Computed values

When monoclinic NiGe [C2/m] is calculated with SCAN+rVV10, the formation energy is -0.2 eV per atom. When Lu2RuIr [Fm-3m] (on the lattice of Sc2RuIr) is calculated with hybrid DFT (HSE06), the theoretical band gap is 0.0 eV. We ran DFT (LDA) on cubic Cs2SnF6 [Fm-3m] and found that its Poisson's ratio (Hill average) is 0.353, its longitudinal speed of sound in a polycrystal is 2.602 km/s, its transverse speed of sound in a polycrystal is 1.241 km/s and its elastic Debye temperature is 156.2 K. We ran MS-PBEl on tetragonal RuPdSi [P4/nmm] (remark: doubtful: it relaxed to a cell whose proportions differ from the given one's by over 8%) and found that its formation energy is -0.3 eV per atom. We ran DFT (LDA) on rhombohedral HgIn4Sb4Se [R3m] (in the HgIn4Sb4S lattice) and found that its theoretical band gap is 0.0 eV. We ran DFT (PBEsol) on hexagonal PtZn2Sn [P6_3/mmc] (remark: doubtful: the k-mesh, or the interpolation on it, may be too coarse) and found that its density of states within about 0.2 eV of the Fermi level is 0.225 states/eV per atom. When hexagonal UPt2Al3 [P6/mmm] is calculated with DFT (LDA) (remark: not the ground state), the density of states within about 0.2 eV of the Fermi level is 1.360 states/eV per atom, the spin polarisation near the Fermi level is 59.06 % and the largest spin moment on one atom is 1.526 μB. When tetragonal ordered Mg0.4Cd0.6Se [I-4m2] is calculated with r²SCAN+D4, the volume is 27 Å³ per atom. When triclinic Cu2ZnGeTe3Se [P1] (P1 atomic arrangement with 42% mixed pairs) is calculated with DFT (r2SCAN), the formation energy is -0.3 eV per atom. We ran optB88-vdW on rhombohedral Ca2BO3F [R-3c] (remark: doubtful: it includes the strain energy of another functional's geometry) and found that its formation energy is -3.2 eV per atom. When orthorhombic ordered MgTe0.2Se0.8 [Immm] (biaxial ε_∥ = +1%, (100) plane) is calculated with mTASK, the hole mass (harmonic mean over directions) is 0.461 m_e. When tetragonal Ca2LiIn3Al4 [P-4m2] is calculated with rVV10+SOC (remark: doubtful: it includes the strain energy of another functional's geometry), the formation energy is -0.2 eV per atom.